Calculated properties

When Cu3AlGa2Te6 (space group P31m) is calculated with PBEsol+D3(BJ), the theoretical band-gap energy is 0.00 eV.
When the neutral point defect V_Sc in YScSn (space group P4/nmm) (24-atom simulation cell) is calculated with r2SCAN meta-GGA, the mean outward NN displacement Δr around the defect is -0.099 Å and the maximum host-atom displacement Δr_max is 0.253 Å.
We ran mBEEF on the (11-20) BaAg2 surface (space group P6/mmm) (7.2 Å thick film) and found that its theoretical band-gap energy is 0.00 eV.
When the (001) Ce2S3 surface (space group Pnma) (7.6 Å thick film) is calculated with DFT (PBEsol), the theoretical band-gap energy is 0.00 eV. Experiment gives bulk Ce2S3 (phase not stated) a band gap of 2.1 eV.
We ran r2SCAN meta-GGA on the (010) orthorhombic EuI2 surface (space group Pbca) (14.8 Å thick film) and found that its CBM depth below vacuum is 3.07 eV.
When MgLaPt (space group P4/nmm) is calculated with DFT (PBEsol), the compression modulus is 78 GPa.
When Sc2NO (space group C2/c) is calculated with MACE-MPA-0 (machine-learned potential), the E_form is -2.63 eV atom⁻¹.
When the (001) ScAg2Zn surface (space group Cmcm) (4.6 Å thick film) is calculated with DFT (PBEsol), the surface energy is 1.19 J/m^2.